r²SCAN+rVV10 run on rhombohedral Sc-Zr-Ru compound ScZr3Ru4 [#166], Nb-for-Sc substitution (Nb_Sc), 1/4 substitution finished: substitution energy = 0.77 eV
HSE06 run on monoclinic Rb2TeO2F4 [#12] finished: shortest interatomic distance = 1.796 angstrom
LDA run on Sr2CdSb2 [Cmc21], (100) surface, 9.5 Å film (remark: doubtful: it includes the strain energy of another functional's geometry) finished: γ_surf = 0.80 J/m^2
PBEsol run on tetragonal Ca-Pb compound CaPb [#123] finished: calculated band-gap energy = 0.00 eV